DFT results

non-spin-polarized r2SCAN+rVV10//rev-vdW-DF2 in VASP predicts that the reaction Ta(HF)NF* → TaNF* + HF* on ε-TaN(10-11) (remark: the same calculation in rev-vdW-DF2 missed its lab check; these minima needn't be the lowest) has a forward barrier height from the neighbouring reactant-side minimum to the transition state of 0.160 eV and a reverse activation energy relative to the adjacent product-side local minimum of 0.357 eV.

RPBE//r2SCAN+rVV10 gives the reaction Mg* + 2 F* + PMe3(g) → Mg vacancy + MgF2(PMe3)(g) at a top Mg atom (originally bonded to 5 F) on (110) MgF2 (1.58 nm² cell) (remark: not checked against measurements) a ΔE_overall per atom removed of 3.53 eV.

scalar-relativistic r2SCAN predicts that an isolated neutral Si–P atom pair (lowest electronic state found, positive if the P end is positive) has a dipole moment at a separation of 0.125 Å of 0.59 D, a dipole moment at a separation of 0.15 Å of 0.61 D, a dipole moment at a separation of 0.2 Å of 0.66 D, a dipole moment at a separation of 0.25 Å of 0.67 D, a dipole moment at a separation of 0.3 Å of 0.36 D and a dipole moment at a separation of 0.35 Å of 0.27 D.

ωB97M(2)//PBE0-D3(BJ) gives the gas-phase reaction AlMe2(nBu) → AlHMe2 + C4H8 (C4H8: 1-butene) (remark: not checked against measurements) a heat of reaction at 298 K (ΔH, negative if exothermic) of 116.2 kJ/mol.

r2SCAN+rVV10 predicts that the removal of one surface atom as GeBr2(g) on Br adsorbed on clean Ge(100)-p(2×2) with tilted dimers, 9.4 atoms/nm² (1.28 nm² cell) (remark: not checked against measurements; a rebuilt layer, which a real surface needn't reach; an upper bound) has an energy required for removal at the least strongly held site found, any ligands being taken from the surface of 0.97 eV.

PBE0-D3(BJ) predicts that the gas-phase reaction ZnH(NiPr2) → ZnH + NiPr2 has a r(Zn-N), leaving ligand, reactant geometry of 1.816 Å, a Σ(Wiberg-Mayer bond orders) to the leaving ligand of 0.45, a relaxed force constant of the dissociating bond of 330 N/m, a total Bader charge of the departing ligand in the reactant complex of -0.53 e and a vertical bond dissociation energy, electronic energy only of 310 kJ/mol.

LAK + Landauer transport predicts that Ta substituting for Al at the Σ3 (112)[1-10] symmetric tilt grain boundary in CsCl-type RuAl (1.15 solute atoms per nm²) (remark: the same calculation in r2SCAN missed its lab check on pure metals' clean boundaries; may not be converged) has an increase in resistance-area product over the clean boundary of 0.027 fΩ m², a resistance-area product of 0.724 fΩ m², a R̄ of 49.7 % and an areal Landauer conductance of 0.6863 ×10¹⁵ S/m².

r2SCAN on HSE06 geometries gives Pt in an interstitial position in β-trisilicon tetranitride (charge -1, spin 1/2, about C3h symmetry) (remark: this charge is never the stable one) a net spin magnetization summed over all N sites of 0.52 electrons, a net spin magnetization summed over all Pt sites of 0.35 electrons and a net spin magnetization summed over all Si sites of 0.13 electrons.

GGA-PBEsol gives the (301)[010] symmetrical tilt grain boundary in C11b MoSi2 (remark: not checked against measurements) a γGB of 1.855 J/m2.

DFT-LDA gives a parallel bilayer of H-MoTe2 sliding from AbA BcB to AbA CaC stacking (at -1% biaxial strain, sites lettered from the bottom, anions in capitals) (remark: not checked against measurements) a cell parameter a (kept at the isolated-layer value, including the applied strain) of 3.430 Å, a change in the electrostatic potential jump, upper minus lower vacuum of 125.3 mV, a 2D ferroelectric polarization (half the magnitude of the out-of-plane dipole change per area on switching) of 0.555 pC/m, a sliding barrier ΔE of 24.66 meV per unit cell, an area-normalized sliding barrier of 2.421 meV/Å^2 and a max. interlayer shear stress of 627 MPa.

CCSD(T)//PBE0-D3(BJ) predicts that the gas-phase reaction SiCl3(OMe) → SiCl3 + OMe (remark: not checked against measurements) has a DH_298 (bond dissociation enthalpy) of 496.0 kJ/mol.

ωB97M-V//ωB97X-D3(BJ) gives gaseous GaH3(SMe2) (name: (dimethyl sulfide)trihydridogallium) (remark: DFT may falsely share the charge between the ion's pieces) an adiabatic minus vertical energy of the cation (relaxed cation is a loose complex of fragments) of -1.14 eV.